Formula  Space group  System  Method  Remark  Result
Cu2Zr2SiGeP2  No. 11  2/2 superlattice  DFT (r2SCAN)  -  electronic DOS in a window of about ±0.4 eV centered on the Fermi energy 0.172 states/eV per atom
CaMgLa2Ga8  P-4m2  2 + 2 superlattice  r2SCAN+SOC  -  electronic DOS in a window of about ±0.4 eV centered on the Fermi energy 0.483 states/eV per atom
IrBaS2  No. 63  -  TM  -  electronic DOS in a window of about ±0.4 eV centered on the Fermi energy 0.482 states/eV per atom
Sc2C  P-3m1  -  MS2  -  electronic DOS in a window of about ±0.4 eV centered on the Fermi energy 0.735 states/eV per atom
NiPt2Pd2Fe3  No. 129  2/2 superlattice  HSE12  doubtful: the cells may be in different spin or electronic states, so their differences needn't come from the stated change  electronic DOS in a window of about ±0.4 eV centered on the Fermi energy 0.336 states/eV per atom; spin polarization near the Fermi level -42.41 %; largest atomic spin magnetic moment 3.760 μ_B
AuCdTi2  No. 99  1/1 superlattice  rMS-RPBEl  doubtful: the average over energy may be far from the value at the Fermi level itself, and can even change the other way  electronic DOS in a window of about ±0.4 eV centered on the Fermi energy 0.719 states/eV per atom
AgCo2  No. 139  -  OFR2  -  electronic DOS in a window of about ±0.4 eV centered on the Fermi energy 0.806 states/eV per atom; spin polarization near the Fermi level -61.88 %; largest atomic spin magnetic moment 1.680 μ_B
IrRuTi2  No. 225  -  optB86b-vdW  -  electronic DOS in a window of about ±0.4 eV centered on the Fermi energy 1.217 states/eV per atom